{"compound": "m-hafnium(IV) oxide", "system": "Hg replacing Hf, charge -3, spin 1/2, about C1 symmetry, nucleus: O with 3 Hf at 2.03 to 2.15 Å, 2.55 Å from the atom with the most spin", "method": "HSE06 hybrid DFT", "remark": "this charge is never the stable one", "p-orbital spin population in the atom's PAW sphere [electrons]": 0.023}
{"compound": "h-BN", "space_group": "P63/mmc", "system": "Mg on B's site, at the measured lattice, charge 0, spin 1/2, about C1 symmetry, nucleus: N with 2 B at 1.42 to 1.43 Å and 1 Mg at 1.99 Å, with the most spin", "method": "HSE06 hybrid DFT", "p-orbital spin population in the atom's PAW sphere [electrons]": 0.434}
{"compound": "tetragonal SrTiO3", "space_group": "I4/mcm", "system": "Mn on Ti's site, charge -1, spin 2, about C1 symmetry, nucleus: O with 1 Ti at 1.93 Å, 1 Mn at 1.94 Å and 4 Sr at 2.71 to 2.79 Å, 1.94 Å from the atom with the most spin", "method": "HSE06 hybrid DFT", "remark": "some of the distortion may be the host's own", "p-orbital spin population in the atom's PAW sphere [electrons]": -0.002}
{"compound": "sapphire (aluminum(III) oxide)", "system": "complex formed by C replacing Al and Ca replacing Al, charge -3, spin 1/2, about C1 symmetry, nucleus: O with 4 Al at 1.85 to 1.99 Å, 2.39 Å from the atom with the most spin", "method": "HSE06 hybrid DFT", "p-orbital spin population in the atom's PAW sphere [electrons]": 0.022}